Calculated properties

Task: estimate the r²SCAN+rVV10 result for Cd(Cu) in MnCo2CuN (No. 10) (1 in 6).
Answer: mean density of states in a window of roughly ±0.4 eV centred on EF 0.542 states/eV per atom, spin polarisation in the vicinity of the Fermi level -52.61 %, total magnetic moment per cell 39.01 Bohr magnetons and largest atomic spin magnetic moment 3.251 Bohr magnetons

Task: estimate the GFN1-xTB (tight binding) result for Nb4NiPdS8 (P-1).
Answer: mean density of states in a window of roughly ±0.4 eV centred on EF 0.964 states/eV per atom and mixing energy relative to Nb2PdS4 and Nb2NiS4 in the C2/m structure 0.293 meV atom⁻¹

Task: estimate the r²SCAN+SOC result for O(N) in Sr2RhAuN (No. 123) (1 in 6).
Answer: mean density of states in a window of roughly ±0.4 eV centred on EF 0.378 states/eV per atom

Q: What does HLE17 give for V(Rh) (q = 0) (7-fold site) in La3Rh7Au2 (No. 12) (36-atom cell)?
A: The mean density of states in a window of roughly ±0.4 eV centred on EF is 0.972 states/eV per atom.